DFT results

Formula, Space group, Functional, Atomic volume [A^3/atom]
Pb2SSe, P4/nmm, PET-OMat-S (machine-learned potential), 28.6